Formula, System, Functional, Remark, Result
cleavage of the Si–N bond of the silicon nitride cluster model SiF₃-N(SiH₃)₂ by HF in aqueous solution, "no explicit water beyond the model, etchant concentration 1 mol·L⁻¹, associative mechanism", DLPNO-CCSD(T)/CBS//B3LYP-D4 plus ωB97M-V/SMD solvation, this method missed its lab check; the change with temperature is unreliable; ωB97M-V's Si-N barriers are far below those from measured etch rates, log10 of the reaction rate per bond in 1/s from the Eyring equation at 80 °C with 1 M etchant -4.0
"In-O scission by HOAc (aqueous, In₂O₃ modeled as the cluster In(OH)₂(H₂O)-OIn(OH)₂(H₂O))", "3 additional explicit waters, etchant concentration 1 mol/L, via initial coordination of the entering group to the metal", ωB97M-V/C-PCM//B3LYP-D4, "this method missed its lab check; the change with temperature is unreliable; the metal has fewer neighbors than in many solids, so may react far more easily than its film; the metal may hold too few waters; ωB97M-V's barriers on metals are below measured ones; forms with a further bridge, which can be much lower, were left out", log10 of the reaction rate per bond in 1/s from the Eyring equation at 80 °C with 1 M etchant 6.8
"HF etching of the Si–O bond of Si(CH₃)₂–O in the cyclic cluster Si(CH₃)₂O(SiH₂O) modelling a low-k organosilicate, in aqueous solution", "3 additional explicit H₂O, etchant at 1 mol L⁻¹, associative reaction path", LC-ωPBE-D3(BJ)/SMD//B3LYP-D4, this method missed its lab check; the change with temperature is unreliable; a structure keeps a stray imaginary mode, log10 of the reaction rate per bond in 1/s from the Eyring equation at 80 °C with 1 M etchant 5.7
"reaction in which aqueous acid, as H₃O⁺, hydrolyzes the Mo–N bond of a MoO₂(OH)-NHMoO₂OH cluster mimicking an oxidized molybdenum nitride surface", "extra explicit H2O: 3, etchant: 1 mol/L, reaction type: hydrolysis", PBE0-D3(BJ)/SMD//B3LYP-D4, "this method missed its lab check; the change with temperature is unreliable; the metal has fewer neighbors than in many solids, so may react far more easily than its film; the metal may hold too few waters; ωB97M-V's barriers on metals are below measured ones; forms with a further bridge, which can be much lower, were left out", log10 of the reaction rate per bond in 1/s from the Eyring equation at 80 °C with 1 M etchant 5.4; log10 of the reaction rate per bond in 1/s from the Eyring equation at 160 °C with 1 M etchant 4.8
"aqueous cleavage of the Si-C bond of the corner unit Si(OH)-CH₂ of the Si₄(CH₂)₆ cage, H-terminated at its other corners (cluster model of SiC), by OH⁻", "3 additional explicit H₂O, etchant at 1 mol L⁻¹, associative reaction path", PBE0-D3(BJ)/SMD//B3LYP-D4, this method missed its lab check; the change with temperature is unreliable, log10 of the reaction rate per bond in 1/s from the Eyring equation at 80 °C with 1 M etchant -8.3
"GeH₂(OH)–SiH₃ + H2O (aqueous Ge–Si cleavage assisted by H₃PO₄, SiGe cluster model)", "direct mechanism with no adduct intermediate, 3 additional explicit waters, etchant concentration 1 mol/L", r2SCAN-D4/SMD//B3LYP-D4, this method missed its lab check; the change with temperature is unreliable; ωB97M-V's barriers for Ge and SiGe are far above those from measured etch rates, log10 of the reaction rate per bond in 1/s from the Eyring equation at 80 °C with 1 M etchant -12.4; log10 of the reaction rate per bond in 1/s from the Eyring equation at 160 °C with 1 M etchant -9.5
aqueous Si-O scission with HF as the etching species (Si(OH)F₂-OSiH₃ cluster for SiO₂), "6 additional explicit H₂O, etchant at 1 mol L⁻¹, associative reaction path", r2SCAN-D4/SMD//B3LYP-D4, this method missed its lab check; the change with temperature is unreliable, log10 of the reaction rate per bond in 1/s from the Eyring equation at 80 °C with 1 M etchant 6.4
aqueous cleavage of the Si-O bond of Si(OH)₃-OSi(CH₃)₃ (a cluster model of a silylated oxide or low-k film) by water, "associative pathway in pure water, 3 extra explicit H2O", LC-ωPBE-D3(BJ)/SMD//B3LYP-D4, this method missed its lab check; the change with temperature is unreliable, base-10 logarithm of the per-bond Eyring rate (s⁻¹) in neat water at 80 °C -3.4; base-10 logarithm of the per-bond Eyring rate (s⁻¹) in neat water at 160 °C -2.3
the aqueous oxidation of the Si-Si bond of SiH(SiH3)(OH)-SiH3 (a cluster model of silicon) by H2O2 with HF, "3 further explicit waters, etchant at 1 mol/L, its parts already together, one-step oxidation", LC-ωPBE-D3(BJ)/SMD//B3LYP-D4, this method missed its lab check; the change with temperature is unreliable, log10(k_Eyring/s⁻¹) per bond at 80 °C with 1 mol/L pre-associated etchant -5.6
splitting of the silicon model compound Si(SiH₃)₂(OH)-SiH₃ at the Si-Si bond by the OH⁻ anion in water, "4 additional explicit H₂O, etchant at 1 mol L⁻¹, associative reaction path", PBE0-D3(BJ)/SMD//B3LYP-D4, this method missed its lab check; the change with temperature is unreliable, log10 of the reaction rate per bond in 1/s from the Eyring equation at 80 °C with 1 M etchant 4.9
aqueous Si-O scission with HF as the etching species (Si(OH)₂F-OSiH₃ cluster for SiO₂), "2 additional explicit H₂O, etchant at 1 mol L⁻¹, associative reaction path", PBE0-D3(BJ)/SMD//B3LYP-D4, this method missed its lab check; the change with temperature is unreliable, log10 of the reaction rate per bond in 1/s from the Eyring equation at 80 °C with 1 M etchant 4.1
aqueous cleavage of the Ge-Ge bond of GeH(OH)₂-GeH₃ (a cluster model of germanium) by HF with H₃O⁺, "explicit solvation by 3 extra waters, 1 molar etchant in preassociated form, associative channel", r2SCAN-D4/SMD//B3LYP-D4, this method missed its lab check; the change with temperature is unreliable; ωB97M-V's barriers for Ge and SiGe are far above those from measured etch rates, log10(k_Eyring/s⁻¹) per bond at 80 °C with 1 mol/L pre-associated etchant -11.4